Calculated properties

According to PBEsol, PtAu [P63/mmc] has a volume of 16.0 Å³ per atom.
At the r2SCAN level, Ca3GaO [Pm-3m] shows a volume of 21.7 Å³ per atom.